Calculated properties

Q: What does r²SCAN + one-dimensional multiphonon theory with HSE06 coupling give for a germanium-for-aluminum substitution next to a vacant oxygen site (Ge_Al–Va_O) in alpha-alumina (spin state with total moment 0 μB for defect charge +3 and 1 μB for defect charge +2, metastable form of the defect at charge +2) (remark: one charge is never the lowest (negative U); the pair isn't bound at some charges; other routes probably dominate; the repulsion is overstated; such values missed their lab check badly, and real capture can be far faster)?
A: The direct multiphonon capture cross-section at 300 K (hole capture at charge +2) is 1.5e-22 cm².

Task: estimate the DD-r²SCAN + one-dimensional multiphonon theory with HSE06 coupling result for C on O's site in rutile SnO2 (P42/mnm) (net spin 0 μB at charge 0 and 1 μB at charge -1) (remark: one charge is never the lowest (negative U); a lower electronic state was found; other routes probably dominate; such values missed their lab check badly, and real capture can be far faster).
Answer: direct multiphonon capture cross-section at 300 K (electron capture at charge 0) 3.7e-20 cm² and direct multiphonon capture cross-section at 300 K (hole capture at charge -1) 1.4e-21 cm²

Q: What does DD-r²SCAN + one-dimensional multiphonon theory with HSE06 coupling give for a zinc-for-gallium substitution next to a vacant gallium site (Zn_Ga–Va_Ga) in zinc-blende gallium arsenide (overall spin moment 2 μB when the defect charge is 0, 1 μB when it is -1) (remark: the same atoms are lower as another defect; it has rearranged away from the named sites; one vibration describes it poorly; such values missed their lab check badly, and real capture can be far faster)?
A: The direct multiphonon capture cross-section at 300 K (electron capture at charge 0) is 1.1e-18 cm².

Task: estimate the HSE06 + one-dimensional multiphonon theory result for a carbon-for-silicon substitution (C_Si) in beta-silicon nitride (P63/m) (overall spin moment 1 μB when the defect charge is +1, 0 μB when it is 0) (remark: one vibration describes it poorly; from an extrapolated curve; such values missed their lab check badly, and real capture can be far faster).
Answer: direct multiphonon capture cross-section at 300 K (hole capture at charge 0) 1.8e-19 cm², direct multiphonon capture cross-section at 150 K (hole capture at charge 0) 4.6e-23 cm², direct multiphonon capture cross-section at 450 K (hole capture at charge 0) 4.1e-18 cm², direct multiphonon capture coefficient at 300 K (hole capture at charge 0) 2e-12 cm³/s and activation energy of the capture cross-section near 300 K (hole capture at charge 0) 0.24 eV

Q: What does HSE06 + one-dimensional multiphonon theory give for a magnesium-for-aluminum substitution next to a vacant aluminum site (Mg_Al–Va_Al) in 2H-aluminum nitride (overall spin moment 3 μB when the defect charge is -1, 2 μB when it is -2) (remark: the spin is unsure; the pair isn't bound at some charges; from an extrapolated curve; other routes probably dominate; such values missed their lab check badly, and real capture can be far faster)?
A: The direct multiphonon capture cross-section at 300 K (hole capture at charge -2) is 2.6e-22 cm², the direct multiphonon capture cross-section at 150 K (hole capture at charge -2) is 2.7e-22 cm², the direct multiphonon capture cross-section at 450 K (hole capture at charge -2) is 5.4e-22 cm², the direct multiphonon capture coefficient at 300 K (hole capture at charge -2) is 2.4e-15 cm³/s and the activation energy of the capture cross-section near 300 K (hole capture at charge -2) is 0.03 eV.

Task: estimate the DD-r²SCAN + one-dimensional multiphonon theory with HSE06 coupling result for Y on Ti's site in anatase TiO2 (I41/amd) (net spin 1 μB at charge 0 and 0 μB at charge -1) (remark: the same atoms are lower as another defect; the host also self-traps holes; from an extrapolated curve; near or past the s-wave limit, so it only shows fast capture; such values missed their lab check badly, and real capture can be far faster).
Answer: direct multiphonon capture cross-section at 300 K (hole capture at charge -1) 3.5e-14 cm²

Q: What does HSE06 + one-dimensional multiphonon theory give for Li on Ga's site next to Mg on Ga's site in wurtzite GaN (P63mc) (net spin 2 μB at charge +1 and 1 μB at charge 0) (remark: the same atoms are lower as another defect; other routes probably dominate; such values missed their lab check badly, and real capture can be far faster)?
A: The direct multiphonon capture cross-section at 300 K (electron capture at charge +1) is 1.5e-22 cm², the direct multiphonon capture cross-section at 150 K (electron capture at charge +1) is 1.8e-23 cm², the direct multiphonon capture cross-section at 450 K (electron capture at charge +1) is 1.4e-21 cm², the direct multiphonon capture coefficient at 300 K (electron capture at charge +1) is 3.9e-15 cm³/s and the activation energy of the capture cross-section near 300 K (electron capture at charge +1) is 0.13 eV.

Q: What does DD-r²SCAN + one-dimensional multiphonon theory with HSE06 coupling give for a copper-for-zinc substitution next to interstitial hydrogen (Cu_Zn–H_i) in wurtzite zinc oxide (overall spin moment 1 μB when the defect charge is +1, 0 μB when it is 0) (remark: such values missed their lab check badly, and real capture can be far faster)?
A: The direct multiphonon capture cross-section at 300 K (electron capture at charge +1) is 8.7e-14 cm².

Q: What does r²SCAN + one-dimensional multiphonon theory with HSE06 coupling give for a vacant indium site next to a vacant oxygen site (Va_In–Va_O) in bixbyite indium oxide (Ia-3) (indium site having 6 oxygen neighbours, mean distance 2.19 Å, excess of spin-up over spin-down worth 1 μB at charge 0 and 0 μB at charge -1) (remark: one charge is never the lowest (negative U); other routes probably dominate; such values missed their lab check badly, and real capture can be far faster)?
A: The direct multiphonon capture cross-section at 300 K (electron capture at charge 0) is 3.1e-17 cm².

Task: estimate the HSE06 + one-dimensional multiphonon theory result for a nitrogen-for-carbon substitution next to interstitial nitrogen (N_C–N_i) in 4H-silicon carbide (quasi-cubic C site, spin moment 0 μB in charge state +2 and 1 μB in charge state +1) (remark: the pair isn't bound at some charges; such values missed their lab check badly, and real capture can be far faster).
Answer: direct multiphonon capture cross-section at 300 K (hole capture at charge +1) 6.8e-18 cm², direct multiphonon capture cross-section at 150 K (hole capture at charge +1) 1.2e-18 cm², direct multiphonon capture cross-section at 450 K (hole capture at charge +1) 1.4e-17 cm², direct multiphonon capture coefficient at 300 K (hole capture at charge +1) 6.2e-11 cm³/s and activation energy of the capture cross-section near 300 K (hole capture at charge +1) 0.05 eV